- Nb (Pm-3n): DFT (PBEsol) crystal density 8.632 g/cc, average nearest-neighbor distance 2.692 Å, lattice parameter along the a axis 5.229 Å, mean distance between the Nb site and its first-shell neighbors 3.013 Å [experiment: Nb (Im-3m): density 8.57 g/cm³ (at STP)]
- elemental chlorine (No. 12): r2SCAN+D3(BJ) (remark: doubtful) crystal density 2.095 g/cc, β angle of the conventional unit cell 116.1 ° [experiment: Cl2 (solid, Cmce): density 2.09 g/cm³ (113 K, macroscopic)]